First-principles data

Ag2CdGeSe4 [I-4], (001) surface / DFT-r2SCAN (remark: may be polar) / surface energy σ: 0.48 J/m^2